Simulation summary

GGA-PBEsol predicts that Ge-doped polar orthorhombic Hf$_{0.5}$Zr$_{0.5}$O$_2$ (Pca2₁) with Ge on 6.25% of cation sites ((111) film, -2% biaxial strain, Hf$_{15}$Zr$_{15}$Ge$_2$O$_{64}$ SQS cell, single domain, axis 1 = long axis, axis 3 ∥ P (fluorite reference)) (remark: not checked against measurements) has a piezoelectric constant d33,f of a clamped film (along its normal) of -10.00 pm/V.